Calculated properties

Within r2SCAN meta-GGA, Li2Mn4N3 (P21/c) is found to have a maximum local magnetic moment of 3.11 Bohr magnetons, a spontaneous magnetization of 0.00 T, an absolute spin polarisation at the Fermi level of 0.00 % and an energy of the lowest non-ferromagnetic order relative to the ferromagnetic state of -298 meV per magnetic atom.